r2SCAN ΔSCF on HSE06 geometries gives a Si atom (bonded to 3 Si at 2.34 to 2.37 Å; 0.0 Å from the defect's centre; 0.3 Å into the Si from the interface) at a Si dangling bond (backed by three Si, a model of the Pb1 centre) (charge -1; 0.3 Å into the Si from the interface) in a stack of nitrided SiO2/Si(001) (remark: atoms' shifts narrowly missed their lab check; one small model of the interface; the frozen core made Si's shifts 12% too large in test molecules) a Si 2p binding energy shift with respect to the average in the interior of defect-free silicon of -1.48 eV.
HSE06 ΔSCF gives a Si atom (bonded to 4 O at 1.58 to 1.75 Å; 2.6 Å from the defect's centre; 1.2 Å into the amorphous SiO2 from the interface) at an O vacancy (charge +2; 2.7 Å into the amorphous SiO2 from the interface) in a stack of SiO2/Si3N4 stack (remark: atoms' shifts narrowly missed their lab check; one small model of the interface; the frozen core made Si's shifts 12% too large in test molecules; includes this model's interface dipole) a Si 2p binding energy shift relative to the average inside the defect-free amorphous Si3N4 of 3.84 eV.
r2SCAN ΔSCF predicts that a substitutional ruthenium impurity in diamond cubic elemental silicon [Fd-3m, No. 227] (charge 0, atom: Si with 1 Ru at 2.32 Å and 3 Si at 2.37 Å, 2.3 Å from the defect) (remark: such values missed their lab check; one k-point can split like atoms by about 0.3 eV; the frozen core may make Si's shifts 10 to 20% too large) has an EB(Si 2p) − EB(Si 2p, perfect crystal) of -0.22 eV, an initial-state contribution to the Si 2p core-level shift relative to the perfect crystal of -0.16 eV and a core-hole screening component of the silicon 2p XPS chemical shift vs. the defect-free crystal of -0.06 eV.
HSE06 ΔSCF gives a Si atom (bonded to 4 O at 1.57 to 1.62 Å; 5.8 Å into the amorphous SiO2 from the interface) in a stack of a-HfO2/a-SiO2 stack (remark: atoms' shifts narrowly missed their lab check; one small model of the interface; the frozen core made Si's shifts 12% too large in test molecules) a Si 2p core-level shift with respect to the mean binding energy in the a-SiO2 interior of -0.19 eV.
PBEsol ΔSCF on HSE06 geometries predicts that a Si atom (bonded to 4 Si at 2.34 to 2.35 Å; 2.6 Å from the defect's centre; 6.5 Å into the Si0.75Ge0.25 from the interface) at interstitial H (charge -1; 8.5 Å into the Si0.75Ge0.25 from the interface) in a stack of SiO2 on Si0.75Ge0.25(110) strained to Si (remark: atoms' shifts narrowly missed their lab check; one small model of the interface; the frozen core made Si's shifts 12% too large in test molecules) has a Si 2p core-level shift relative to the same atom in the defect-free structure of -0.49 eV, an initial-state term of ΔEB(Si 2p) relative to the same atom in the defect-free model of -0.46 eV and a Si 2p ΔBE, final-state part (with defect minus without, same atom) of -0.03 eV.
HSE06 ΔSCF predicts that a Si atom (bonded to 4 O at 1.56 to 1.68 Å; 4.7 Å into the amorphous Al2SiO5 from the interface at the Ga face (0001) of GaN) in a stack of Al2SiO5 on (0001) GaN (remark: atoms' shifts narrowly missed their lab check; one small model of the interface; the frozen core made Si's shifts 12% too large in test molecules) has a Si 2p core-level shift with respect to the mean binding energy in the a-Al2SiO5 interior of -0.44 eV.
r2SCAN ΔSCF gives Pb on Si's site in α-quartz SiO2 [P3221] (charge 0, atom: Si with 4 O at 1.60 to 1.62 Å, 3.3 Å from the defect) (remark: such values missed their lab check; the frozen core may make Si's shifts 10 to 20% too large) an EB(Si 2p) − EB(Si 2p, perfect crystal) of -0.34 eV, an initial-state contribution to the Si 2p core-level shift relative to the perfect crystal of -0.18 eV and a core-hole screening component of the silicon 2p XPS chemical shift vs. the defect-free crystal of -0.16 eV.
HSE06 ΔSCF gives the mean line of the regular Si atoms inside the amorphous SiO2 in a stack of SiO2 on the polar planes of SiC (4H polytype, model 4) (remark: one small model of the interface; the frozen core made Si's shifts 12% too large in test molecules; includes this model's interface dipole) a ΔEB(Si 2p) referenced to the average line position inside the 4H-SiC layer of 2.81 eV.
HSE06 ΔSCF gives a Si atom (bonded to 1 H at 1.52 Å and 4 N at 1.80 to 1.92 Å; bonded to the added H; 1.5 Å into the amorphous Si3N4 from the interface) at interstitial H (charge -1; 1.1 Å into the amorphous Si3N4 from the interface) in a stack of Si3N4-covered Si(001) (remark: atoms' shifts narrowly missed their lab check; one small model of the interface; the frozen core made Si's shifts 12% too large in test molecules) a Si 2p core-level shift relative to the same atom in the defect-free structure of -1.16 eV.
PBEsol ΔSCF on HSE06 geometries gives a Si atom (bonded to 3 Si at 2.38 to 2.40 Å; 3.7 Å from the defect's centre; 3.2 Å into the Si from the interface) at a Si vacancy (charge -2; 0.6 Å into the Si from the interface) in a stack of Si4O5N2 on Si(001) (remark: atoms' shifts narrowly missed their lab check; one small model of the interface; atoms move off their sites; the frozen core made Si's shifts 12% too large in test molecules; not converged with the cell's size) a Si 2p binding energy shift with respect to the average in the interior of defect-free silicon of -0.97 eV and a Si 2p ΔBE (initial-state part, ref. mean BE inside the Si without the defect) of -0.86 eV.
PBEsol ΔSCF on HSE06 geometries predicts that a Si atom (bonded to 4 O at 1.62 to 1.64 Å; 5.2 Å into the amorphous SiO2 from the interface) in a stack of a-Hf0.5Zr0.5O2/a-SiO2 stack (remark: atoms' shifts narrowly missed their lab check; one small model of the interface; the frozen core made Si's shifts 12% too large in test molecules) has a Si 2p core-level shift with respect to the mean binding energy in the a-SiO2 interior of 0.16 eV, an initial-state component of the silicon 2p chemical shift from the mean peak position inside the amorphous SiO2 of 0.17 eV and an electronic relaxation contribution to the Si 2p BE shift from the average over interior silicon atoms of the amorphous SiO2 of -0.01 eV.
PBEsol ΔSCF on r2SCAN geometries gives a phosphorus substitutional on carbon neighboring an oxygen interstitial in 4H-carborundum (4H polytype, charge -1, on the C site with 4 Si at 1.89 Å, atom: Si with 1 O at 1.65 Å, 3 C at 1.91 to 1.92 Å and 1 P at 2.19 Å, 1.6 Å from the defect) (remark: such values missed their lab check; the frozen core may make Si's shifts 10 to 20% too large) a Si 2p core-level shift relative to the same site in the perfect crystal of -0.76 eV and a Si 2p core-level shift with respect to the site-averaged pristine bulk value of -0.74 eV.
PBEsol ΔSCF on r2SCAN geometries predicts that a Si atom (bonded to 1 H at 1.58 Å, 4 O at 1.71 to 1.89 Å and 1 N at 1.94 Å; bonded to the added H; 2.1 Å into the amorphous SiO2 from the electrode's outer plane) at interstitial H (2.0 Å into the amorphous SiO2 from the electrode's outer plane) in a stack of TiN(001)–amorphous SiO2–TiN(001) junction with O added at an areal density of 1.7 nm⁻² (remark: atoms' shifts narrowly missed their lab check; one small model of the interface; the frozen core made Si's shifts 12% too large in test molecules) has a Si 2p core-level shift relative to the same atom in the defect-free structure of -0.27 eV, an initial-state term of ΔEB(Si 2p) relative to the same atom in the defect-free model of -0.05 eV and a Si 2p ΔBE, final-state part (with defect minus without, same atom) of -0.22 eV.
HSE06 ΔSCF on r2SCAN geometries gives a technetium substitutional on silicon in β-trisilicon tetranitride [P6_3/m, No. 176] (charge -1, atom: Si with 4 N at 1.66 to 1.76 Å, 3.0 Å from the defect) (remark: such values missed their lab check; the frozen core may make Si's shifts 10 to 20% too large) an EB(Si 2p) − EB(Si 2p, perfect crystal) of -0.99 eV.
r2SCAN ΔSCF predicts that a nitrogen substitutional on oxygen neighboring a silicon substitutional on indium in cubic diindium trioxide (charge 0, on the In site with 6 O at 2.13 to 2.23 Å, atom: Si with 3 O at 1.71 to 1.72 Å and 1 N at 1.72 Å, part of the defect) (remark: such values missed their lab check; the frozen core may make Si's shifts 10 to 20% too large) has a Si 2p core-level shift with respect to Si_In in the +1 charge state of -1.31 eV, an initial-state component of the Si 2p XPS chemical shift, referenced to silicon substituting for indium in the +1 charge state of -1.44 eV and a Si 2p XPS shift due to final-state effects (referenced to silicon substituting for indium in the +1 charge state) of 0.13 eV.
PBEsol ΔSCF on HSE06 geometries predicts that a Si atom (bonded to 3 O at 1.62 to 1.64 Å and 1 Si at 2.36 Å; 1.3 Å from the defect's centre; 2.3 Å into the amorphous SiO2 from the SiO2/HfO2 interface nearest the channel's upper face) at an O vacancy (charge 0; 1.6 Å into the amorphous SiO2 from the SiO2/HfO2 interface nearest the channel's upper face) in a stack of HfO2/SiO2 on a (110)-oriented silicon substrate (remark: atoms' shifts narrowly missed their lab check; one small model of the interface; the frozen core made Si's shifts 12% too large in test molecules; includes this model's interface dipole) has a Si 2p binding energy shift with respect to the average in the interior of defect-free silicon of 2.89 eV, a Si 2p ΔBE (initial-state part, ref. mean BE inside the Si without the defect) of 1.38 eV and a ΔBE(Si 2p), final-state term, w.r.t. mean line inside defect-free Si of 1.51 eV.